BEEF-vdW, on RPBE's structures gives the (10-14) Sc<sub>2</sub>GeTe surface in R-3m (slab: large) an energy of adsorption E<sub>ad</sub> of oxygen at the BEEF-vdW level of -1.09 eV.
BEEF-vdW, on RPBE's structures predicts that the (0001) Pd<sub>4</sub>Ag<sub>3</sub>Hg surface in R-3m has an energy of adsorption E<sub>ad</sub> of oxygen at the BEEF-vdW level of 1.57 eV, a BEEF-vdW adsorption energy of OH of 0.72 eV and a difference in adsorption energies (O minus OH) at the BEEF-vdW level of 0.85 eV.
BEEF-vdW, on RPBE's structures gives the (120) Ta<sub>19</sub>C<sub>20</sub> surface in I4/m (slab: large) an energy of adsorption E<sub>ad</sub> of oxygen at the BEEF-vdW level of -0.56 eV.
BEEF-vdW, on RPBE's structures gives the (100) Ag<sub>2</sub>NiAlO<sub>4</sub> surface in P2/m (slab: large) an energy of adsorption E<sub>ad</sub> of oxygen at the BEEF-vdW level of 2.79 eV, a BEEF-vdW adsorption energy of OOH of 3.61 eV and a difference in adsorption energies (O minus OOH) at the BEEF-vdW level of -0.82 eV.